HSE06 hybrid DFT gives perovskite-type RbNbO3 [Amm2] (-4.5% biaxial strain in the (001) plane, other dimensions held) a calculated E_gap of 3.40 eV.

PET-OMAD-S (machine-learned potential) predicts that C [Fd-3m] has a compression modulus of 424 GPa. As measured, C (Fd-3m) has a bulk modulus of 444.8 GPa (diamond, single crystal, natural isotopic composition, 1.1% 13C, Brillouin scattering).

HSE06 hybrid DFT gives a 2D slab of ordered W0.5Mo0.5S2 (-1.5% biaxial strain in its plane) a calculated E_gap of 2.40 eV.

GFN1-xTB (tight binding) predicts that NbW3Se8 [Pmm2] (+1.2% uniaxial strain along [100]) has a cell volume per atom of 18.6 Å^3/atom.

DFT (PBEsol) gives ScBi2GaO6 [R-3] a C13 of 48.37 GPa, a C33 of 180.4 GPa, a C44 of 52.52 GPa, a Poisson's ratio (Hill) of 0.259, a longitudinal sound velocity vl (polycrystalline) of 4.964 km/s and a vt (polycrystal) of 2.833 km/s.

DFT (PBE) gives YGe2TaO8 [I-4m2] a ρ_calc of 6.159 g cm⁻³, a mean nearest-neighbour distance of 1.837 Å, a unit cell dimension a of 6.833 Å, a c lattice constant of 6.272 Å and a mean distance between the germanium site and the 4 closest atoms of 1.771 Å.

GFN1-xTB (tight binding) gives ReMo3Se8 [Pmm2] (remark: doubtful: it relaxed to a cell whose proportions differ from the given one's by over 8%) a cell volume per atom of 19.8 Å^3/atom.

HSE06@PBE gives AlIn2P2As [Imm2] (-1% uniaxial strain along [010]) a calculated minimum direct band gap of 1.809 eV.